{"compound": "bare, unpassivated (110) RuAl", "system": "surface Ru atom (bonded to 6 Al and 4 Ru, and to As of the adsorbate; 0.1 Å above the adsorbate-free surface's top heavy atom) beside intact adsorbed AsH3, adsorption density 1.00 nm⁻²", "method": "RPBE ΔSCF on r²SCAN+rVV10 geometries", "remark": "its lab check passed, but had no case like this; at best metastable, as a reacted form is lower", "ruthenium 3d5/2 core-electron binding energy shift (ΔCEBE) from the same level in the substrate [eV]": 0.20}